DFT results

[HSE] UAsTe (space group P4/nmm), point defect Bi(Te), 1 in 8 (remark: doubtful: the cells may be in different spin or electronic states, so their differences needn't come from the stated change): density of states within about 0.4 eV of the Fermi level = 0.338 states/eV per atom, spin polarisation near the Fermi level = 44.08 %, net spin moment of the cell = 18.66 μB, largest spin moment on one atom = 2.502 μB
[r²SCAN] Ga3Al4P7 (space group Imm2), Sn substituting for Al (site 1 of 2), 1 in 8: lattice constant a = 3.905 Å, lattice constant b = 27.21 Å, lattice constant c = 5.482 Å, mean distance from the doped site to its 4 nearest neighbours = 2.566 Å, change in volume per atom = 1.839 %
[r²SCAN] Ti₂C(1 0 0) surface (space group Pnma), 9.9 Å film: density of states within about 0.2 eV of the Fermi level = 0.857 states/eV per atom
[SevenNet-0 (machine-learned potential)] HgZnTe2 (space group I-42d), (110) surface, 8.9 Å film: surface energy = 0.13 J/m2
[PET-OMat-S (machine-learned potential)] Ta₃C₂ (space group R3̄c): lowest optical phonon at the zone centre (negative if imaginary) = 117.2 cm⁻¹
[PET-MAD-S 1.6 (machine-learned potential)] In₃Pt₂Y₂ (space group C2/m), neutral point defect V(Y), 28-atom cell, from the pure elements: formation energy = 3.33 eV
[HSE] Ag₂Mn₂AsS₆(1 1 0) surface (space group C2/m), 5.1 Å film (remark: not the ground state; doubtful): theoretical band gap = 0.20 eV
[r²SCAN+rVV10] K2B2S7 (space group P-1), neutral S vacancy (site 2 of 4), 44-atom cell, from the pure elements: formation energy = 1.14 eV